Relaxed structures from a DFT study of these cases:
- an O vacancy with added H and F near the interface of orthorhombic Hf0.5Zr0.5O2(100) on amorphous SiO2
- an O vacancy near the interface of orthorhombic Hf0.5Zr0.5O2(100) on amorphous SiO2

They can include metastable forms and reference structures, such as a clean host or a free molecule. Learned potentials proposed many of the starting structures, and made any amorphous part.

A periodic cell (FHHf25O173Si37Zr25, charge -1, net moment 1 μB), relaxed in r2SCAN:
262
Lattice="11.3069 0 0 0.0483 11.343 0 0 0 25.8547" pbc="T T T"
O 9.679 7.973 0.002
O 11.185 10.247 0.015
O 6.726 1.042 0.141
O 2.875 5.989 0.144
O 4.938 7.627 0.22
O 7.256 8.822 0.241
O 9.302 1.859 0.265
O 0.342 6.766 0.309
O 4.87 4.095 0.38
O 2.439 10.904 0.368
Zr 9.105 4.106 0.94
Zr 2.409 1.823 0.956
Hf 1.092 4.961 0.957
Hf 3.547 9.289 1.078
Zr 11.285 8.59 1.191
Hf 5.898 2.756 1.347
Zr 4.636 5.812 1.293
Zr 6.826 10.675 1.276
Hf 10.457 0.59 1.43
Hf 8.219 7.379 1.395
O 8.791 10.719 1.722
O 4.24 1.572 1.767
O 10.911 3.663 1.811
O 6.591 6.167 1.833
O 1.854 8.419 1.866
O 7.677 3.297 2.41
O 2.013 3.387 2.429
O 5.308 10.062 2.407
O 0.931 1.066 2.454
O 3.176 5.558 2.637
O 8.889 5.591 2.567
O 9.9 7.907 2.553
O 6.469 1.002 2.723
O 4.148 7.891 2.656
O 11.028 10.216 2.674
O 0.682 6.103 2.927
O 5.27 4.017 2.977
O 7.467 8.653 2.951
O 3 10.691 3.016
O 9.776 1.596 3.092
Zr 4.592 0.483 3.628
Zr 0.25 2.832 3.619
Zr 7.046 5.1 3.646
Zr 2.413 7.306 3.625
Zr 9.26 9.677 3.726
Hf 7.936 1.788 4.008
Hf 3.414 4.06 4.015
Hf 10.29 6.283 4.019
Hf 5.634 8.569 3.973
Hf 1.248 10.859 3.987
O 3.472 1.961 4.436
O 5.808 6.51 4.443
O 10.311 4.216 4.491
O 1.221 8.763 4.484
O 8.063 11.075 4.5
O 0.496 1.264 5.032
O 7.277 3.531 5.041
O 9.549 8.072 5.046
O 5.035 10.317 5.047
O 2.728 5.788 5.099
O 1.662 3.54 5.217
O 8.452 5.807 5.199
O 6.16 1.272 5.3
O 3.928 8.053 5.268
O 10.704 10.363 5.255
O 9.149 1.982 5.736
O 4.665 4.226 5.699
O 0.155 6.493 5.735
O 6.939 8.796 5.662
O 2.446 11.04 5.718
Zr 2.304 1.782 6.294
Zr 9.088 4.05 6.288
Zr 4.533 6.323 6.307
Zr 0.063 8.617 6.286
Zr 6.826 10.878 6.298
Hf 10.36 0.608 6.617
Hf 8.089 7.411 6.582
Hf 5.847 2.843 6.654
Hf 1.347 5.109 6.663
Hf 3.615 9.635 6.654
O 10.931 3.944 7.136
O 6.396 6.223 7.092
O 1.902 8.479 7.128
O 8.671 10.786 7.125
O 4.139 1.698 7.16
O 0.828 1.114 7.621
O 9.868 7.92 7.623
O 7.612 3.402 7.708
O 3.096 5.662 7.66
O 5.4 10.198 7.698
O 8.723 5.657 7.797
O 11.029 10.209 7.819
O 1.992 3.368 7.889
O 4.24 7.963 7.915
O 6.522 1.138 7.95
O 7.487 8.535 8.32
O 9.746 1.688 8.391
O 5.225 3.946 8.382
O 0.715 6.188 8.447
O 3.044 10.775 8.359
Zr 0.176 2.848 8.946
Zr 6.899 5.193 8.912
Zr 9.201 9.729 8.872
Zr 4.739 0.59 8.988
Zr 2.462 7.374 8.978
Hf 10.115 6.347 9.139
Hf 1.215 10.836 9.19
Hf 3.436 3.921 9.35
Hf 5.684 8.691 9.32
Hf 7.94 1.913 9.35
O 1.159 8.795 9.6
O 10.174 4.26 9.705
O 5.679 6.623 9.674
O 3.478 1.9 9.882
O 8.214 11.237 9.901
O 0.522 1.191 10.172
O 2.856 5.692 10.199
O 9.6 8.127 10.192
O 7.309 3.673 10.413
O 8.31 5.969 10.355
O 10.684 10.304 10.368
O 5.073 10.42 10.384
O 1.505 3.569 10.542
O 6.179 1.428 10.624
O 3.824 8.186 10.618
O 7.042 8.933 10.943
O 4.728 4.266 11.034
H 1.498 7.13 11.016
O 9.17 2.174 11.144
O 10.831 6.302 11.143
O 2.293 10.805 11.069
Zr 4.489 6.379 11.448
Zr 0.104 8.48 11.351
Zr 9.085 4.295 11.473
Zr 2.186 1.564 11.566
Hf 10.136 0.42 11.666
Hf 1.202 5.332 11.722
Zr 6.843 10.956 11.677
Hf 8.272 7.526 11.837
Hf 5.943 3.032 12.09
O 6.411 6.378 12.162
Hf 3.551 9.724 12.298
O 10.875 3.981 12.509
F 1.861 8.525 12.498
O 8.568 11.09 12.555
O 0.28 1.469 12.727
O 2.985 5.89 12.776
O 3.572 0.75 12.92
O 9.925 8.192 12.884
O 11.085 10.297 12.888
O 8.784 5.812 13.004
O 6.174 1.274 13.153
O 1.925 3.298 13.237
O 7.467 3.809 13.245
O 4.654 7.779 13.177
O 5.361 10.353 13.194
Si 0.311 2.906 13.426
O 7.348 8.274 13.535
O 4.552 3.391 13.578
Si 6.133 7.259 13.57
O 0.785 5.974 13.662
Si 4.916 0.487 13.817
Si 10.413 9.306 13.983
Si 7.816 5.157 14.147
O 2.86 9.902 14.215
Si 2.26 6.168 14.26
Si 3.172 3.533 14.352
O 6.495 6.034 14.624
O 0.381 8.78 14.817
O 11.134 2.788 14.921
O 2.854 4.917 15.113
O 9.276 9.628 15.102
O 2.554 7.46 15.165
Si 1.963 8.977 15.164
O 4.828 0.719 15.433
O 2.878 2.37 15.454
O 8.707 4.992 15.491
O 0.402 0.326 15.971
Si 11.117 1.806 16.199
Si 4.121 1.873 16.356
O 9.561 7.367 16.431
O 5.055 3.207 16.543
O 9.552 1.621 16.575
Si 9.268 8.962 16.593
Si 9.434 5.781 16.712
O 1.851 9.583 16.692
O 10.829 5.019 17.05
Si 0.599 10.512 17.125
O 7.507 3.09 17.307
O 0.581 2.634 17.358
O 7.839 9.159 17.403
O 10.502 9.698 17.374
Si 6.053 3.607 17.749
Si 8.721 2.19 17.833
O 3.681 1.435 17.863
Si 11.104 3.824 18.126
O 8.66 5.592 18.107
O 6.118 5.18 18.156
O 0.9 11.335 18.494
O 8.107 0.946 18.647
O 9.744 3.115 18.701
Si 7.115 8.929 18.867
O 5.581 2.761 19.046
Si 7.366 5.829 19.005
O 5.495 9.063 19.157
Si 4.264 1.867 19.332
O 0.68 4.346 19.346
O 7.351 7.401 19.296
O 1.318 6.912 19.69
O 7.816 9.975 19.883
Si 8.47 0.08 19.956
Si 0.341 10.956 19.961
O 4.71 0.538 20.113
O 0.573 9.378 20.07
O 10.093 11.263 20.079
O 3.312 2.672 20.388
O 7.491 5.077 20.424
Si 1.182 5.45 20.377
O 3.112 8.751 20.408
Si 1.578 8.249 20.574
Si 4.724 8.803 20.587
O 2.642 5.102 20.941
O 1.013 0.443 21.127
O 7.99 0.904 21.236
O 5.096 4.372 21.205
O 5.214 7.448 21.334
Si 3.586 3.91 21.438
Si 4.704 0.167 21.695
Si 6.6 4.628 21.693
O 0.184 5.546 21.652
O 5.117 9.948 21.671
O 1.095 7.952 22.098
O 7.242 3.268 22.259
O 3.278 0.395 22.36
Si 7.25 1.67 22.415
O 5.751 1.079 22.52
Si 1.709 0.647 22.557
O 6.515 5.78 22.831
Si 0.463 6.633 22.83
Si 5.469 7.023 22.884
O 3.397 3.662 23.033
O 1.415 2.131 23.136
O 4.089 6.668 23.629
O 10.409 6.778 23.68
O 6.16 8.226 23.741
O 1.235 10.916 23.663
O 8.091 1.385 23.77
O 1.623 6.199 23.847
Si 2.52 2.842 24.135
Si 2.833 6.935 24.659
O 3.31 1.713 24.957
O 2.665 8.465 25.148
Si 7.922 1.883 25.276
Si 10.192 6.431 25.269
Si 5.868 8.663 25.255
Si 1.136 11.084 25.255
O 1.873 3.573 25.482
O 10.686 4.785 25.513
O 7.431 3.387 25.624
O 5.196 10.088 25.638
O 0.585 1.209 25.773
O 8.638 5.883 25.8

A periodic cell (FHHf25O173Si37Zr25, charge -2), relaxed in r2SCAN:
262
Lattice="11.3069 0 0 0.0483 11.343 0 0 0 25.8547" pbc="T T T"
O 9.687 7.959 0.002
O 11.19 10.226 0.004
O 6.726 1.029 0.145
O 2.881 5.974 0.157
O 4.949 7.596 0.206
O 7.265 8.809 0.232
O 9.305 1.853 0.269
O 0.356 6.756 0.299
O 4.87 4.087 0.381
O 2.442 10.892 0.355
Zr 2.405 1.811 0.961
Zr 9.119 4.093 0.953
Hf 1.092 4.955 0.99
Hf 3.554 9.289 1.091
Zr 11.292 8.577 1.195
Zr 4.638 5.8 1.316
Zr 6.832 10.658 1.286
Hf 10.461 0.587 1.436
Hf 5.892 2.753 1.361
Hf 8.222 7.365 1.399
O 8.794 10.723 1.719
O 4.239 1.566 1.765
O 10.928 3.638 1.816
O 6.603 6.152 1.827
O 1.866 8.405 1.857
O 0.942 1.048 2.439
O 7.685 3.284 2.416
O 2.026 3.362 2.448
O 5.307 10.05 2.409
O 8.909 5.569 2.556
O 4.168 7.866 2.632
O 9.901 7.896 2.553
O 6.476 0.987 2.728
O 3.183 5.536 2.664
O 11.025 10.207 2.656
O 0.688 6.086 2.899
O 7.465 8.67 2.936
O 5.275 4.008 2.977
O 3.008 10.667 2.983
O 9.786 1.586 3.098
Zr 4.596 0.476 3.632
Zr 7.062 5.096 3.641
Zr 2.434 7.301 3.633
Zr 0.273 2.805 3.652
Zr 9.252 9.675 3.719
Hf 7.94 1.792 4.015
Hf 3.405 4.019 4.046
Hf 10.308 6.277 4.012
Hf 5.623 8.585 3.983
Hf 1.255 10.831 3.965
O 5.826 6.531 4.437
O 1.18 8.735 4.443
O 3.474 1.918 4.463
O 10.349 4.216 4.497
O 8.075 11.084 4.517
O 0.515 1.22 5.014
O 7.305 3.547 5.046
O 9.551 8.07 5.049
O 2.736 5.775 5.117
O 5.049 10.334 5.071
O 8.478 5.82 5.188
O 3.897 8.085 5.214
O 10.694 10.357 5.237
O 6.183 1.301 5.31
O 1.69 3.489 5.268
O 9.166 2.009 5.733
O 4.708 4.228 5.665
O 0.169 6.479 5.705
O 6.941 8.795 5.665
O 2.454 10.97 5.671
Zr 4.579 6.313 6.242
Zr 9.11 4.083 6.291
Zr 0.037 8.602 6.253
Zr 6.805 10.884 6.293
Zr 2.343 1.634 6.385
Hf 10.333 0.603 6.583
Hf 8.091 7.398 6.592
Hf 5.894 2.898 6.654
Hf 1.363 5.088 6.668
Hf 3.607 9.612 6.741
O 6.474 6.131 7.046
O 1.915 8.464 7.057
O 8.677 10.795 7.123
O 4.209 1.846 7.162
O 10.94 3.966 7.165
O 0.707 1.177 7.584
O 9.857 7.949 7.64
O 7.645 3.435 7.733
O 3.136 5.62 7.688
O 4.45 7.804 7.715
O 8.808 5.677 7.83
O 5.357 10.249 7.76
O 11.053 10.188 7.791
O 6.546 1.148 7.94
O 1.98 3.357 7.968
O 2.924 11.318 8.127
O 0.742 6.272 8.326
O 7.447 8.54 8.321
O 9.712 1.744 8.412
O 5.242 3.991 8.417
H 3.268 9.299 8.733
Zr 2.555 7.469 8.835
Zr 9.142 9.736 8.838
Zr 0.145 2.869 8.947
Zr 6.937 5.238 8.901
Zr 4.733 0.699 8.966
Hf 1.227 10.82 9.118
Hf 10.222 6.413 9.167
Hf 7.912 1.942 9.332
Hf 3.416 4.048 9.325
Hf 5.595 8.721 9.308
O 1.146 8.751 9.65
O 5.677 6.623 9.702
O 10.307 4.377 9.831
O 8.198 11.264 9.922
O 3.536 2.007 9.99
O 0.557 1.183 10.134
O 9.587 8.165 10.243
O 2.712 5.825 10.258
O 10.642 10.396 10.318
O 7.253 3.717 10.436
O 8.401 6.002 10.406
O 4.935 10.477 10.424
O 6.172 1.464 10.628
O 1.56 3.536 10.633
O 3.862 8.169 10.632
O 6.972 8.969 10.926
O 0.038 6.6 11.019
O 9.157 2.215 11.121
O 4.636 4.295 11.071
O 2.228 10.794 11.055
Zr 0.038 8.719 11.344
Zr 2.164 1.555 11.493
Zr 9.013 4.29 11.49
Zr 4.468 6.37 11.457
Hf 10.042 0.465 11.642
Zr 6.786 10.988 11.639
Hf 1.219 5.251 11.809
Hf 8.21 7.574 11.818
Hf 5.913 3.06 12.079
O 6.402 6.38 12.18
Hf 3.558 9.652 12.17
F 1.854 8.277 12.255
O 10.85 4.004 12.526
O 8.516 11.122 12.567
O 0.25 1.487 12.671
O 2.964 5.851 12.824
O 3.501 0.864 12.917
O 9.878 8.21 12.866
O 11.03 10.322 12.889
O 8.787 5.851 13.007
O 6.115 1.294 13.137
O 4.625 7.763 13.19
O 5.266 10.38 13.156
O 1.89 3.289 13.277
O 7.442 3.837 13.255
Si 0.274 2.898 13.422
O 7.3 8.313 13.537
O 4.524 3.4 13.591
Si 6.112 7.268 13.579
Si 4.84 0.513 13.777
O 0.768 5.889 13.762
Si 10.361 9.303 13.975
O 2.728 9.838 14.035
Si 7.816 5.187 14.141
Si 2.246 6.13 14.312
Si 3.152 3.521 14.377
O 6.502 6.062 14.645
O 0.336 8.739 14.773
O 11.058 2.745 14.903
Si 1.919 8.955 15.087
O 9.252 9.634 15.116
O 2.868 4.898 15.172
O 2.539 7.454 15.169
O 4.774 0.696 15.409
O 2.848 2.36 15.481
O 8.706 4.994 15.486
O 0.379 0.319 15.96
Si 11.078 1.788 16.196
Si 4.102 1.849 16.354
O 9.555 7.365 16.439
O 5.05 3.177 16.536
O 9.525 1.581 16.608
Si 9.268 8.959 16.602
O 1.856 9.596 16.605
Si 9.428 5.777 16.708
O 10.822 5.016 17.055
Si 0.612 10.501 17.1
O 0.552 2.624 17.343
O 7.5 3.088 17.309
O 7.847 9.164 17.421
O 10.521 9.68 17.366
Si 6.04 3.597 17.74
O 3.681 1.411 17.868
Si 8.7 2.183 17.854
Si 11.092 3.817 18.125
O 6.103 5.173 18.143
O 8.648 5.585 18.099
O 0.947 11.297 18.477
O 8.064 0.961 18.686
O 9.732 3.111 18.707
Si 7.117 8.924 18.882
O 5.571 2.758 19.041
Si 7.352 5.817 18.995
O 5.499 9.063 19.17
Si 4.264 1.852 19.333
O 0.677 4.334 19.34
O 7.343 7.39 19.292
O 1.315 6.901 19.689
O 7.83 9.962 19.898
Si 0.358 10.945 19.943
Si 8.478 0.072 19.966
O 10.108 11.27 20.006
O 4.723 0.527 20.111
O 0.569 9.366 20.076
O 3.308 2.654 20.388
O 7.48 5.062 20.41
Si 1.186 5.436 20.375
O 3.11 8.738 20.406
Si 1.575 8.235 20.58
Si 4.722 8.791 20.598
O 2.653 5.087 20.919
O 1.009 0.435 21.118
O 5.097 4.343 21.209
O 8.037 0.867 21.276
O 5.214 7.436 21.337
Si 3.583 3.892 21.441
Si 4.706 0.161 21.696
Si 6.602 4.609 21.689
O 0.198 5.526 21.655
O 5.109 9.939 21.678
O 1.093 7.934 22.099
O 7.261 3.249 22.235
O 3.276 0.398 22.343
Si 7.267 1.654 22.427
O 5.764 1.069 22.508
Si 1.705 0.645 22.555
O 6.524 5.765 22.819
Si 0.475 6.612 22.841
Si 5.473 7.006 22.891
O 3.386 3.652 23.031
O 1.409 2.129 23.125
O 4.097 6.638 23.629
O 10.418 6.755 23.68
O 6.163 8.213 23.736
O 1.235 10.909 23.652
O 8.093 1.382 23.785
O 1.643 6.182 23.843
Si 2.512 2.832 24.144
Si 2.848 6.918 24.674
O 3.304 1.693 24.943
O 2.68 8.452 25.137
Si 7.919 1.878 25.295
Si 10.2 6.416 25.277
Si 5.873 8.645 25.259
Si 1.135 11.071 25.251
O 1.876 3.561 25.49
O 10.696 4.773 25.525
O 7.43 3.381 25.632
O 5.198 10.069 25.638
O 0.582 1.196 25.759
O 8.645 5.87 25.796

A periodic cell (FHHf25O173Si37Zr25, net moment 2 μB), relaxed in r2SCAN:
262
Lattice="11.3069 0 0 0.0483 11.343 0 0 0 25.8547" pbc="T T T"
O 6.723 1.061 0.125
O 2.864 6.002 0.13
O 4.931 7.647 0.202
O 7.251 8.837 0.228
O 9.298 1.883 0.274
O 0.335 6.777 0.282
O 2.431 10.914 0.342
O 4.864 4.109 0.365
Zr 2.407 1.834 0.931
Zr 9.103 4.119 0.921
Hf 1.083 4.973 0.929
Hf 3.541 9.296 1.038
Zr 11.282 8.602 1.158
Zr 6.822 10.692 1.249
Hf 5.897 2.772 1.327
Zr 4.631 5.831 1.267
Hf 10.457 0.601 1.41
Hf 8.217 7.392 1.369
O 4.242 1.585 1.747
O 8.788 10.73 1.707
O 10.906 3.682 1.801
O 6.585 6.185 1.82
O 1.849 8.435 1.846
O 0.927 1.079 2.435
O 7.676 3.312 2.399
O 2.013 3.401 2.412
O 5.31 10.077 2.384
O 9.9 7.919 2.527
O 3.184 5.575 2.626
O 8.883 5.601 2.551
O 4.148 7.907 2.63
O 6.473 1.016 2.707
O 11.027 10.226 2.655
O 0.684 6.116 2.9
O 7.472 8.662 2.939
O 5.271 4.026 2.965
O 3.001 10.71 2.996
O 9.777 1.607 3.083
Zr 4.589 0.503 3.596
Zr 0.248 2.843 3.593
Zr 7.046 5.109 3.62
Zr 2.409 7.322 3.593
Zr 9.257 9.689 3.696
Hf 5.636 8.583 3.937
Hf 7.938 1.804 3.989
Hf 3.411 4.072 3.988
Hf 10.29 6.296 3.984
Hf 1.248 10.871 3.957
O 3.471 1.977 4.415
O 5.806 6.523 4.431
O 10.317 4.23 4.485
O 1.224 8.783 4.463
O 8.068 11.089 4.487
O 0.494 1.271 5.013
O 7.281 3.547 5.029
O 9.552 8.086 5.028
O 5.048 10.332 5.018
O 2.731 5.805 5.09
O 1.66 3.546 5.201
O 8.456 5.821 5.188
O 3.927 8.073 5.233
O 10.702 10.375 5.244
O 6.163 1.289 5.285
O 9.152 1.998 5.734
O 4.667 4.243 5.675
O 0.163 6.513 5.682
O 6.941 8.802 5.651
O 2.46 11.067 5.689
Zr 2.297 1.789 6.263
Zr 9.093 4.072 6.27
Zr 4.558 6.335 6.257
Zr 0.059 8.625 6.251
Zr 6.834 10.89 6.262
Hf 10.363 0.62 6.591
Hf 5.847 2.869 6.625
Hf 1.337 5.124 6.623
Hf 8.104 7.415 6.56
Hf 3.638 9.664 6.596
O 4.133 1.724 7.128
O 10.921 3.96 7.148
O 6.42 6.213 7.069
O 1.915 8.546 7.087
O 8.677 10.807 7.115
O 0.818 1.128 7.598
O 9.871 7.95 7.621
O 7.617 3.418 7.695
O 3.121 5.642 7.654
O 5.4 10.221 7.669
O 8.766 5.678 7.82
O 4.268 7.97 7.842
O 11.052 10.213 7.812
O 6.5 1.161 7.923
O 1.954 3.398 7.898
O 0.716 6.282 8.296
O 7.482 8.534 8.303
O 3.044 10.814 8.338
O 9.748 1.716 8.412
O 5.229 3.972 8.369
Zr 2.46 7.433 8.848
Zr 9.193 9.729 8.839
Zr 4.717 0.624 8.944
Zr 0.161 2.863 8.947
Zr 6.933 5.205 8.881
Hf 10.19 6.399 9.166
Hf 1.219 10.847 9.152
Hf 7.904 1.897 9.311
Hf 3.4 4.041 9.27
Hf 5.692 8.697 9.264
O 5.693 6.616 9.652
O 1.261 8.826 9.681
O 3.488 1.984 9.792
O 10.302 4.351 9.821
O 8.105 11.217 9.85
O 0.611 1.212 10.148
O 2.687 5.818 10.223
O 9.53 8.142 10.223
O 5.04 10.42 10.34
O 10.609 10.424 10.326
O 7.268 3.674 10.384
O 8.395 5.949 10.399
O 3.858 8.182 10.54
O 6.141 1.435 10.597
O 1.598 3.538 10.613
O 4.626 4.311 10.994
O 0.053 6.585 10.963
O 6.971 8.941 10.952
O 9.161 2.182 11.106
O 2.415 10.927 11.146
Zr 4.449 6.366 11.397
Zr 11.296 8.693 11.365
Zr 2.28 1.634 11.523
Zr 8.993 4.248 11.497
Zr 6.794 10.973 11.629
Hf 10.124 0.481 11.69
Hf 1.217 5.249 11.802
Hf 8.203 7.539 11.832
Hf 5.801 3.027 12.044
O 6.367 6.364 12.141
Hf 3.57 9.542 12.118
F 1.881 8.259 12.237
O 10.864 3.981 12.499
O 8.508 11.172 12.517
O 0.355 1.49 12.682
O 2.975 5.849 12.793
O 9.823 8.216 12.884
O 10.982 10.35 12.94
O 8.757 5.796 12.995
O 6.043 1.276 13.136
O 4.606 7.774 13.121
O 5.175 10.4 13.139
O 7.407 3.796 13.211
O 1.916 3.319 13.303
O 3.307 0.842 13.388
Si 0.304 2.905 13.431
O 7.259 8.284 13.535
O 4.533 3.437 13.623
Si 6.078 7.233 13.553
O 0.774 5.912 13.729
H 2.739 0.107 13.812
Si 4.875 0.491 13.908
Si 10.322 9.296 13.998
O 2.647 9.893 14
Si 7.768 5.133 14.133
Si 2.253 6.153 14.283
Si 3.171 3.55 14.428
O 6.438 6.012 14.599
O 0.307 8.707 14.761
O 11.036 2.744 14.885
O 2.565 7.501 15.095
Si 1.875 8.967 15.076
O 9.216 9.634 15.131
O 2.866 4.944 15.176
O 4.852 0.702 15.523
O 2.892 2.396 15.542
O 8.648 4.991 15.487
O 0.361 0.322 15.935
Si 11.06 1.793 16.189
Si 4.138 1.886 16.432
O 9.53 7.357 16.417
O 9.509 1.594 16.596
O 5.069 3.219 16.587
Si 9.246 8.948 16.616
O 1.837 9.614 16.58
Si 9.399 5.77 16.704
O 10.794 4.999 17.017
Si 0.587 10.513 17.094
O 0.553 2.63 17.316
O 7.511 3.112 17.339
O 7.837 9.155 17.442
O 10.513 9.671 17.356
Si 6.062 3.628 17.796
O 3.699 1.433 17.925
Si 8.705 2.188 17.863
Si 11.093 3.821 18.106
O 8.655 5.598 18.116
O 6.117 5.202 18.193
O 0.92 11.323 18.456
O 8.076 0.951 18.674
O 9.75 3.104 18.709
Si 7.124 8.929 18.912
Si 7.377 5.836 19.039
O 5.597 2.776 19.088
O 5.505 9.063 19.178
O 0.692 4.351 19.303
O 7.375 7.405 19.347
Si 4.292 1.87 19.388
O 1.309 6.915 19.665
O 7.833 9.977 19.918
Si 0.359 10.963 19.933
Si 8.483 0.084 19.972
O 0.577 9.383 20.045
O 10.113 11.287 20.036
O 4.757 0.544 20.155
Si 1.18 5.45 20.349
O 3.325 2.668 20.427
O 7.509 5.064 20.445
O 3.109 8.741 20.395
Si 1.572 8.247 20.555
Si 4.718 8.79 20.597
O 2.639 5.108 20.92
O 1.047 0.447 21.091
O 5.095 4.4 21.21
O 8.029 0.907 21.259
O 5.21 7.43 21.33
Si 3.588 3.933 21.445
O 0.18 5.54 21.624
Si 4.721 0.15 21.731
Si 6.602 4.623 21.708
O 5.097 9.924 21.695
O 1.082 7.951 22.076
O 7.217 3.253 22.273
O 3.291 0.404 22.375
Si 7.266 1.657 22.432
Si 1.717 0.658 22.535
O 5.786 1.029 22.568
O 6.522 5.776 22.846
Si 0.454 6.629 22.803
Si 5.472 7.016 22.881
O 3.395 3.697 23.04
O 1.421 2.143 23.11
O 4.089 6.671 23.626
O 1.221 10.933 23.637
O 10.4 6.775 23.653
O 6.166 8.225 23.727
O 8.13 1.393 23.777
O 1.614 6.201 23.825
Si 2.515 2.856 24.118
Si 2.822 6.94 24.637
O 3.307 1.728 24.944
O 2.653 8.471 25.127
Si 10.184 6.441 25.242
Si 5.868 8.677 25.233
Si 1.127 11.1 25.228
Si 7.927 1.9 25.271
O 1.863 3.581 25.468
O 10.678 4.793 25.495
O 7.428 3.403 25.612
O 5.195 10.103 25.611
O 0.579 1.224 25.754
O 8.632 5.896 25.783
O 9.673 7.985 25.828
O 11.176 10.265 25.85
